Crystal & System & Functional & Remark & Result \\
\hline
amorphous Ga-Zn oxide (Ga:Zn = 1:5) & O atom (neighbours Ga at 1.91 Å (which has 4 O), Zn at 2.02 Å (3 O), Zn at 2.04 Å (4 O), Zn at 2.10 Å (4 O); 3.43 Å from the defect) at an O vacancy (charge +1; the missing O was bonded to 1 Ga and 2 Zn; nearest metals Zn at 1.7 Å, Zn at 1.8 Å, Ga at 2.5 Å, Zn at 2.7 Å and Zn at 2.8 Å) & r2SCAN & not checked against measurements; a learned potential made the glass; this form is never the stable one in HSE06 & ¹⁷O Fermi contact term -45.1 MHz; ¹⁷O hyperfine coupling Axx (smallest-magnitude principal value) -36.8 MHz; ¹⁷O hyperfine principal value (intermediate in magnitude) -36.8 MHz; largest-magnitude ¹⁷O A-tensor principal component -61.7 MHz \\
zinc-blende SiC & vacancy on the C sublattice, lowest-energy structure taken separately for each charge & DD-r2SCAN & not checked against measurements & lowest eigenvalue of the elastic dipole tensor in charge state 0 (positive for lattice expansion) -10.6 eV; second-largest principal component of the elastic dipole tensor for charge state 0 (positive if the defect expands the lattice) -10.6 eV; P1 in the 0 charge state (elastic dipole principal values ordered P1 ≥ P2 ≥ P3, positive for dilatation of the crystal) 12.7 eV \\
amorphous InGaZnO4 (cooled at 3 K/ps) & 96 O atoms, defect-free, quenched sample 1 & HSE06 on r2SCAN geometries & such values missed their lab check; a learned potential made the glass & absolute oxygen-17 quadrupolar coupling C_Q averaged over all oxygen atoms 3.80 MHz; magnitude of the ¹⁷O quadrupole coupling constant C_Q averaged over the 46 atoms with 3 metal nearest neighbors 4.95 MHz; magnitude of the ¹⁷O quadrupole coupling constant C_Q averaged over the 50 atoms with 4 metal nearest neighbors 2.74 MHz \\
gas-phase dissociative ionization e⁻ + Nb(NtBu)F → Nb(NtBu) + F⁺ + 2 e⁻ & - & PBE0-D3(BJ)//ωB97X-D3(BJ) & not checked against measurements & reaction threshold energy from thermochemistry at 0 K 23.23 eV \\
aqueous-phase hydrolysis of the Si-O linkage by water in the Si(OH)3-OSiH3 cluster representing SiO2 & 1 further explicit water, in pure water, associative path & LC-ωPBE-D3(BJ)/SMD//B3LYP-D4 & this method missed its lab check & Gibbs free energy barrier at 25 °C (largest rise from the reactants or any preceding minimum) 112.3 kJ mol⁻¹; log10 of the Eyring rate constant per bond (s⁻¹) in pure water at 25 °C -6.9 \\
Mo(110) with an adlayer of Cl atoms & surface cell area 1.12 nm² & RPBE//rev-vdW-DF2 & - & average formation energy per adsorbate at a coverage of 10.7 nm⁻², relative to gas-phase Cl2 -1.97 eV; average formation energy per adsorbate at a coverage of 11.6 nm⁻², relative to gas-phase Cl2 -1.71 eV; average formation energy per adsorbate at a coverage of 12.5 nm⁻², relative to gas-phase Cl2 -1.54 eV \\
CoCp(CO)2 adsorbed on bare W(110) & coverage 0.88 per nm², intact & r2SCAN+rVV10 & at best metastable, as a reacted form is lower in r2SCAN+rVV10 & E_def(surface) 0.52 eV; molecular deformation energy on adsorption 5.31 eV; interaction energy of the deformed adsorbate and surface -10.52 eV; nonlocal dispersion contribution to the adsorption energy -0.91 eV \\
(2×1) reconstruction of clean Si(001) & band of the Si-H stretch of SiH bonded to three Si (one mode per cell) at the reacting site after the step SiH2Cl2(g) → SiHCl2* + H* (at the two atoms of one dimer (bare Si and bare Si)), cell area 2.4 nm² & PBEsol & not checked against measurements; the product may have lower forms; rough, from few k-points & IR intensity per cell summed over both in-plane directions 6.9 km/mol \\
amorphous SiO2 with 4.1 OH/nm² & HfCl4 adsorbed on a full inhibitor layer of butyltrihydroxysilane (bound by Si(nBu)(OH)3 + H* → SiC4H11O2* + H2O; 2.8 per nm²), 1.45 nm² supercell & ωB97M-V//r2SCAN+rVV10 & not checked against measurements; one patch of a glass that a learned potential made; the slab has a lower form & molecular adsorption energy, E(surface + molecule) − E(surface) − E(molecule) -1.83 eV \\
osbornite (TiN) & Nb dopant on a Ti site & PBEsol & not checked against measurements & isotropic elastic dipole (positive for lattice expansion) 5.1 eV \\
Ru(0001), with a quarter layer of O in hcp hollows (2×2) & Cl atom (bonded to 3 Ru of the surface) of reacted MoCl5 (split into Cl4Mo (on Ru) and Cl (on Ru)), coverage 0.99 per nm² & r2SCAN ΔSCF on r2SCAN+rVV10 geometries & not checked against measurements; other products may be lower & ΔBE(Cl 2p3/2) vs. Cl bonded to H in HCl(g) (adsorbate-free surface work function Φ added) -3.83 eV; initial-state contribution to the Cl 2p3/2 core-level shift relative to Cl bonded to H in gas-phase HCl, with the work function of the adsorbate-free surface added 0.77 eV; final-state effect on the Cl 2p3/2 core-electron binding energy shift from Cl bonded to H in gaseous HCl, with energy scales aligned by adding the adsorbate-free surface's work function -4.60 eV \\
N occupying the oxygen site in amorphous 4:1:1 In-Ga-Zn oxide & O site originally coordinated by Zn (2.02 Å) and three In (2.16, 2.16 and 2.39 Å) & DD-PBE0 & a learned potential made the glass; not checked against measurements, and a related check on crystals missed; one site in one model & transition level (+1/−1) below Ec 1.00 eV; transition level (+1/−1) above Ev 1.90 eV \\